Simulation summary

r2SCAN meta-GGA predicts that Ag2AlGaTe4 in I-4, no. 82 has a hole effective mass m_h* harmonically averaged over directions of 0.246 mₑ. DFT (PBEsol) predicts that CsLaMoO5 in P4/nmm, no. 129 has a hole effective mass m_h* harmonically averaged over directions of 2.796 mₑ, a G_Hill of 10.36 GPa, a Young's modulus (Voigt–Reuss–Hill average) of 28.46 GPa, an elastic stiffness coefficient c11 of 102.4 GPa and an elastic stiffness coefficient c12 of 39.58 GPa. DFT (PBE) gives TiSiC2 in P3m1, no. 156 a hole effective mass m_h* harmonically averaged over directions of 0.703 mₑ, a G_Hill of 82.36 GPa, a Young's modulus (Voigt–Reuss–Hill average) of 214.7 GPa, an elastic stiffness coefficient c11 of 334.9 GPa and an elastic stiffness coefficient c12 of 104.3 GPa. DFT (PBE) gives ZrSi3O8 in Fmm2 (-1% uniaxial strain along [001]) (remark: doubtful) a hole effective mass m_h* harmonically averaged over directions of 2.041 mₑ. r2SCAN meta-GGA gives LaLuY2O6 in I-42m, no. 121 (remark: doubtful) a hole effective mass m_h* harmonically averaged over directions of 1.027 mₑ. DFT (PBEsol) gives GeSi3O8 in Pmmm, no. 47 (uniaxial strain ∥ [001]: -0.5%) a hole effective mass m_h* harmonically averaged over directions of 1.237 mₑ, an E_strain of 0.418 meV/atom and a uniaxial tensile stress (negative in compression) of -2.708 GPa. rSCAN predicts that Sn3SiO8 in Immm (+0.75% biaxial strain in the (001) plane) has a hole effective mass m_h* harmonically averaged over directions of 1.437 mₑ. DFT (PBEsol) gives TiO2 in P6222 (remark: doubtful) a hole effective mass m_h* harmonically averaged over directions of 1.679 mₑ. In the lab, TiO2 (anatase, I41/amd) shows a hole mass of 0.8 m_e (298 K). r2SCAN meta-GGA gives KScTi2O6 in Pmm2 (remark: doubtful) a hole effective mass m_h* harmonically averaged over directions of 2.232 mₑ. DFT (PBEsol) predicts that Al4PAs2Sb in R3m has a hole effective mass m_h* harmonically averaged over directions of 0.261 mₑ. DFT-LDA predicts that LiCrC2O6 in R32, no. 155 (remark: doubtful) has a hole effective mass m_h* harmonically averaged over directions of 7.227 mₑ. WC predicts that cubic barium titanium oxide in Pm-3m, no. 221 (+3.6% shear deformation between [001] and [110]) (remark: doubtful) has a hole effective mass m_h* harmonically averaged over directions of 1.124 mₑ. DFT (PBE) predicts that tetragonal strontium hafnium oxide in I4/mcm, no. 140 ((001) biaxial strain, ε = -1.6%) (remark: doubtful) has a hole effective mass m_h* harmonically averaged over directions of 2.507 mₑ and an E_strain of 7.044 meV/atom. DFT (PBEsol) predicts that Sr2PbZrO6 in Fm-3m, no. 225 (under an applied pressure of 5 GPa) (remark: doubtful) has a hole effective mass m_h* harmonically averaged over directions of 1.214 mₑ. GFN1-xTB (tight binding) gives a sheet of MoW3S2Se6 (+1% biaxial strain in its plane) a hole effective mass m_h* harmonically averaged over directions of 0.839 mₑ, an E_strain of 2.271 meV/atom and an average in-plane stress (tensile positive) of 1.142 N/m. DFT (PBE) gives YInAlN3 in P2_1, no. 4 (+3.6% shear deformation between [100] and [010]) (remark: doubtful) a hole effective mass m_h* harmonically averaged over directions of 1.907 mₑ.